When a Ge atom (bonded to 2 Cl, and to 3 Cu of the surface) of intact adsorbed GeCl2 on bare (111)-oriented copper surface (at a coverage of 1.14/nm²) is calculated with r²SCAN+rVV10 (remark: at best metastable, as a reacted form is lower), the length of the shortest germanium–chlorine bond is 2.38 Å, the largest bonded Ge–Cl distance is 2.39 Å, the minimum adsorbate–substrate bond length d(Ge–Cu) is 2.39 Å, the longest Ge–Cu bond length to the surface is 2.83 Å and the vertical offset Δz from the highest non-H atom of the pre-adsorption surface is 2.2 Å.